Computed values

A neutral Ge monovacancy (site 5 of 5) in ordered Sn₀.₂₅Ge₀.₃₁₂₅Si₀.₄₃₇₅ (P3m1) (48-atom cell, chemical potentials of the pure elements) was studied in TM (remark: doubtful: it includes the strain energy of another functional's geometry), where its ΔEf equals 1.05 eV.
A neutral Zn-on-Al antisite in Ag₃Zn₃Al (P6₃/m) (28-atom cell, chemical potentials of the pure elements) was studied in r2SCAN, where its ΔEf equals 0.01 eV.
A neutral S monovacancy (next to 3 Cr and 1 Cu) in Cu₂Cr₃AsS₈ (R3̄m) (28-atom cell, chemical potentials of the pure elements) was studied in SevenNet-l3i5 (machine-learned potential), where its ΔEf equals 2.09 eV.
Within r2SCAN, neutral interstitial N in Sr₃PtSn₃ (P1̄) (28-atom cell, chemical potentials of the pure elements) is found to have a ΔEf of 0.30 eV.
Within PBEsol, a neutral Si monovacancy (next to 1 Hf, 4 Mo and 5 Si) in HfWMo₂Si₈ (Cmmm) (24-atom cell, chemical potentials of the pure elements) is found to have a ΔEf of 3.12 eV.
The neutral Mg self-interstitial in Mg₂CdZnS₄ (P3m1) (48-atom cell, chemical potentials of the pure elements) was studied in optPBE-vdW (remark: doubtful: it includes the strain energy of another functional's geometry), where its ΔEf equals 1.20 eV.
Within r2SCAN, a neutral Ge-on-Sn antisite (next to 4 C) in Sn₃Si₃C₄Ge₂ (Cm) (36-atom cell, chemical potentials of the pure elements) is found to have a ΔEf of 0.90 eV.
A neutral Ge monovacancy in BaRu₂Ge₂ (Fddd) (30-atom cell, chemical potentials of the pure elements) was studied in HSE06 (remark: doubtful: it includes the strain energy of another functional's geometry), where its ΔEf equals 4.80 eV.
Within r2SCAN, a neutral V vacancy in TaNb2VN4 (P-6m2) (32-atom cell, from the pure elements) is found to have a ΔEf of 4.13 eV.
Within rev-vdW-DF2, the neutral S self-interstitial in Ba₂S (P4/nmm) (24-atom host supercell, Ba-rich regime) (remark: doubtful: it includes the strain energy of another functional's geometry) is found to have a ΔEf of 0.06 eV.
A neutral Rh-on-Ge antisite (5-fold site) in La₂Rh₄AlGe₃ (P4̄m2) (30-atom cell, chemical potentials of the pure elements) was studied in rev-vdW-DF2 (remark: doubtful: it includes the strain energy of another functional's geometry), where its ΔEf equals 1.63 eV.
A neutral Ba vacancy (site 2 of 2) in Ba6Pt2PdAu (R3) (30-atom cell, from the pure elements) was studied in HSE06 (remark: doubtful: it includes the strain energy of another functional's geometry), where its ΔEf equals 2.25 eV.
A neutral In monovacancy (site 4 of 4) in In₄GaAl₂N₇ (Cm) (28-atom cell, chemical potentials of the pure elements) was studied in r2SCAN+rVV10, where its ΔEf equals 6.18 eV.
A neutral Pt-on-Sc antisite in ScPtZn (Cmcm) (36-atom cell, chemical potentials of the pure elements) was studied in r2SCAN, where its ΔEf equals 2.09 eV.
A neutral V vacancy (next to 4 Ti and 4 V) in TiV3 (Fm-3m) (32-atom cell, V-rich) was studied in HSE06 (remark: doubtful: it includes the strain energy of another functional's geometry), where its ΔEf equals 0.44 eV.
A neutral S-on-Te antisite in MoWS₂Te₂ (P6̄m2) (24-atom cell, chemical potentials of the pure elements) was studied in r2SCAN+rVV10 (remark: doubtful: it includes the strain energy of another functional's geometry), where its ΔEf equals -1.49 eV.